{"formula": "caesium nitrate (CsNO3)", "sg": "#59", "xc": "a learned potential, harmonic, on a structure that the potential relaxed and DFT didn't", "frequency of the softest zone-centre optic mode with a machine-learning interatomic potential (negative when imaginary) [cm-1]": 45, "highest Γ-point phonon frequency without LO-TO splitting (machine-learning potential) [cm-1]": 1434, "lowest phonon frequency at cell-doubling wavevectors from a machine-learning potential (negative if imaginary) [cm-1]": 29, "imaginary soft-mode frequency from an ML potential (most negative value, 0 if none) [cm-1]": 0, "highest phonon frequency from a machine-learned interatomic potential [cm-1]": 1479, "MLIP-predicted mean phonon wavenumber [cm-1]": 472}
{"formula": "La11Ni4Zn9", "sg": "#65", "xc": "a learned potential, harmonic, on a structure that the potential relaxed and DFT didn't", "frequency of the softest zone-centre optic mode with a machine-learning interatomic potential (negative when imaginary) [cm-1]": 35, "highest Γ-point phonon frequency without LO-TO splitting (machine-learning potential) [cm-1]": 147, "lowest phonon frequency at cell-doubling wavevectors from a machine-learning potential (negative if imaginary) [cm-1]": 8, "imaginary soft-mode frequency from an ML potential (most negative value, 0 if none) [cm-1]": 0, "highest phonon frequency from a machine-learned interatomic potential [cm-1]": 149, "MLIP-predicted mean phonon wavenumber [cm-1]": 97}
{"formula": "Cu2MoO5", "sg": "#12", "xc": "a learned potential, harmonic, on a structure that the potential relaxed and DFT didn't", "frequency of the softest zone-centre optic mode with a machine-learning interatomic potential (negative when imaginary) [cm-1]": 66, "highest Γ-point phonon frequency without LO-TO splitting (machine-learning potential) [cm-1]": 960, "lowest phonon frequency at cell-doubling wavevectors from a machine-learning potential (negative if imaginary) [cm-1]": 20, "imaginary soft-mode frequency from an ML potential (most negative value, 0 if none) [cm-1]": 0, "highest phonon frequency from a machine-learned interatomic potential [cm-1]": 996, "MLIP-predicted mean phonon wavenumber [cm-1]": 362}
{"formula": "Al9Ca5", "sg": "#166", "case": "element: Al", "xc": "a learned potential, harmonic, on a structure that the potential relaxed and DFT didn't", "frequency of the softest zone-centre optic mode with a machine-learning interatomic potential (negative when imaginary) [cm-1]": 91, "highest Γ-point phonon frequency without LO-TO splitting (machine-learning potential) [cm-1]": 359, "lowest phonon frequency at cell-doubling wavevectors from a machine-learning potential (negative if imaginary) [cm-1]": 45, "imaginary soft-mode frequency from an ML potential (most negative value, 0 if none) [cm-1]": 0, "highest phonon frequency from a machine-learned interatomic potential [cm-1]": 359, "MLIP-predicted mean phonon wavenumber [cm-1]": 196}
{"formula": "SrGeO3", "sg": "P-1", "xc": "a learned potential, harmonic, on a structure that the potential relaxed and DFT didn't", "frequency of the softest zone-centre optic mode with a machine-learning interatomic potential (negative when imaginary) [cm-1]": 44, "highest Γ-point phonon frequency without LO-TO splitting (machine-learning potential) [cm-1]": 920, "lowest phonon frequency at cell-doubling wavevectors from a machine-learning potential (negative if imaginary) [cm-1]": 30, "imaginary soft-mode frequency from an ML potential (most negative value, 0 if none) [cm-1]": 0, "highest phonon frequency from a machine-learned interatomic potential [cm-1]": 929, "MLIP-predicted mean phonon wavenumber [cm-1]": 360}
{"formula": "Bi2Fe", "sg": "#140", "xc": "a learned potential, harmonic, on a structure that the potential relaxed and DFT didn't", "frequency of the softest zone-centre optic mode with a machine-learning interatomic potential (negative when imaginary) [cm-1]": 49, "highest Γ-point phonon frequency without LO-TO splitting (machine-learning potential) [cm-1]": 134, "lowest phonon frequency at cell-doubling wavevectors from a machine-learning potential (negative if imaginary) [cm-1]": 41, "imaginary soft-mode frequency from an ML potential (most negative value, 0 if none) [cm-1]": 0, "highest phonon frequency from a machine-learned interatomic potential [cm-1]": 135, "MLIP-predicted mean phonon wavenumber [cm-1]": 81}
{"formula": "zirconium tin carbide MAX phase", "sg": "#194", "case": "element: C", "xc": "a learned potential, harmonic, on a structure that the potential relaxed and DFT didn't", "frequency of the softest zone-centre optic mode with a machine-learning interatomic potential (negative when imaginary) [cm-1]": 71, "highest Γ-point phonon frequency without LO-TO splitting (machine-learning potential) [cm-1]": 582, "lowest phonon frequency at cell-doubling wavevectors from a machine-learning potential (negative if imaginary) [cm-1]": 42, "imaginary soft-mode frequency from an ML potential (most negative value, 0 if none) [cm-1]": 0, "highest phonon frequency from a machine-learned interatomic potential [cm-1]": 586, "MLIP-predicted mean phonon wavenumber [cm-1]": 266}
{"formula": "hexagonal rhodium monoboride", "xc": "a learned potential, harmonic, on a structure that the potential relaxed and DFT didn't", "frequency of the softest zone-centre optic mode with a machine-learning interatomic potential (negative when imaginary) [cm-1]": 213, "highest Γ-point phonon frequency without LO-TO splitting (machine-learning potential) [cm-1]": 575, "lowest phonon frequency at cell-doubling wavevectors from a machine-learning potential (negative if imaginary) [cm-1]": 127, "imaginary soft-mode frequency from an ML potential (most negative value, 0 if none) [cm-1]": 0, "highest phonon frequency from a machine-learned interatomic potential [cm-1]": 673, "MLIP-predicted mean phonon wavenumber [cm-1]": 336}
{"formula": "dihafnium silicide (Hf2Si)", "sg": "#140", "xc": "a learned potential, harmonic, on a structure that the potential relaxed and DFT didn't", "frequency of the softest zone-centre optic mode with a machine-learning interatomic potential (negative when imaginary) [cm-1]": 109, "highest Γ-point phonon frequency without LO-TO splitting (machine-learning potential) [cm-1]": 343, "lowest phonon frequency at cell-doubling wavevectors from a machine-learning potential (negative if imaginary) [cm-1]": 81, "imaginary soft-mode frequency from an ML potential (most negative value, 0 if none) [cm-1]": 0, "highest phonon frequency from a machine-learned interatomic potential [cm-1]": 344, "MLIP-predicted mean phonon wavenumber [cm-1]": 188}
{"formula": "SbSe2", "sg": "#12", "xc": "a learned potential, harmonic, on a structure that the potential relaxed and DFT didn't", "frequency of the softest zone-centre optic mode with a machine-learning interatomic potential (negative when imaginary) [cm-1]": 24, "highest Γ-point phonon frequency without LO-TO splitting (machine-learning potential) [cm-1]": 267, "lowest phonon frequency at cell-doubling wavevectors from a machine-learning potential (negative if imaginary) [cm-1]": 7, "highest phonon frequency from a machine-learned interatomic potential [cm-1]": 267}
{"formula": "LaPt2Si", "sg": "#63", "xc": "a learned potential, harmonic, on a structure that the potential relaxed and DFT didn't", "frequency of the softest zone-centre optic mode with a machine-learning interatomic potential (negative when imaginary) [cm-1]": 66, "highest Γ-point phonon frequency without LO-TO splitting (machine-learning potential) [cm-1]": 393, "lowest phonon frequency at cell-doubling wavevectors from a machine-learning potential (negative if imaginary) [cm-1]": 25, "imaginary soft-mode frequency from an ML potential (most negative value, 0 if none) [cm-1]": -11, "highest phonon frequency from a machine-learned interatomic potential [cm-1]": 393}
{"formula": "Y2Zn3", "sg": "#63", "xc": "a learned potential, harmonic, on a structure that the potential relaxed and DFT didn't", "frequency of the softest zone-centre optic mode with a machine-learning interatomic potential (negative when imaginary) [cm-1]": 48, "highest Γ-point phonon frequency without LO-TO splitting (machine-learning potential) [cm-1]": 208, "lowest phonon frequency at cell-doubling wavevectors from a machine-learning potential (negative if imaginary) [cm-1]": -29, "imaginary soft-mode frequency from an ML potential (most negative value, 0 if none) [cm-1]": -29, "highest phonon frequency from a machine-learned interatomic potential [cm-1]": 214}
{"formula": "I2Lu2Si", "sg": "#166", "xc": "a learned potential, harmonic, on a structure that the potential relaxed and DFT didn't", "frequency of the softest zone-centre optic mode with a machine-learning interatomic potential (negative when imaginary) [cm-1]": 58, "highest Γ-point phonon frequency without LO-TO splitting (machine-learning potential) [cm-1]": 319, "lowest phonon frequency at cell-doubling wavevectors from a machine-learning potential (negative if imaginary) [cm-1]": 11, "imaginary soft-mode frequency from an ML potential (most negative value, 0 if none) [cm-1]": 0, "highest phonon frequency from a machine-learned interatomic potential [cm-1]": 334, "MLIP-predicted mean phonon wavenumber [cm-1]": 131}
{"formula": "AuPb2Rb", "sg": "#63", "case": "element: Au", "xc": "a learned potential, harmonic, on a structure that the potential relaxed and DFT didn't", "frequency of the softest zone-centre optic mode with a machine-learning interatomic potential (negative when imaginary) [cm-1]": 39, "highest Γ-point phonon frequency without LO-TO splitting (machine-learning potential) [cm-1]": 111, "lowest phonon frequency at cell-doubling wavevectors from a machine-learning potential (negative if imaginary) [cm-1]": 17, "imaginary soft-mode frequency from an ML potential (most negative value, 0 if none) [cm-1]": 0, "highest phonon frequency from a machine-learned interatomic potential [cm-1]": 119, "MLIP-predicted mean phonon wavenumber [cm-1]": 71}
{"formula": "Mg2SrZn3", "sg": "#191", "xc": "a learned potential, harmonic, on a structure that the potential relaxed and DFT didn't", "frequency of the softest zone-centre optic mode with a machine-learning interatomic potential (negative when imaginary) [cm-1]": 49, "highest Γ-point phonon frequency without LO-TO splitting (machine-learning potential) [cm-1]": 271, "lowest phonon frequency at cell-doubling wavevectors from a machine-learning potential (negative if imaginary) [cm-1]": 42, "imaginary soft-mode frequency from an ML potential (most negative value, 0 if none) [cm-1]": 0, "highest phonon frequency from a machine-learned interatomic potential [cm-1]": 271, "MLIP-predicted mean phonon wavenumber [cm-1]": 134}
{"formula": "Bi5Ir2O12", "sg": "#12", "case": "element: Bi", "xc": "a learned potential, harmonic, on a structure that the potential relaxed and DFT didn't", "frequency of the softest zone-centre optic mode with a machine-learning interatomic potential (negative when imaginary) [cm-1]": -61, "highest Γ-point phonon frequency without LO-TO splitting (machine-learning potential) [cm-1]": 619, "lowest phonon frequency at cell-doubling wavevectors from a machine-learning potential (negative if imaginary) [cm-1]": -77, "imaginary soft-mode frequency from an ML potential (most negative value, 0 if none) [cm-1]": -77, "highest phonon frequency from a machine-learned interatomic potential [cm-1]": 619}